{"compound": "As vacancy close to the interface between Al2O3 and the As-terminated In0.5Ga0.5As(001) surface", "system": "In0.5Ga0.5As side of interface 1 (upper As-terminated (001) face, against Al2O3), 3.8 Å deep, coordinated by 2 Ga + 2 In", "method": "DFT-HSE06", "remark": "one site in one model; one charge is only metastable; includes a wider rearrangement of the stack; not converged with the cell's size; this method missed its lab check", "ε(-1/-2) − E_VBM, In0.5Ga0.5As [eV]": 0.78, "(-1/-2) charge transition level below the CBM of In0.5Ga0.5As [eV]": -0.26, "defect level (-1/-2) above E_V of a-Al2O3 [eV]": 4.85, "(-1/-2) charge transition level below the CBM of amorphous Al2O3 [eV]": 0.59}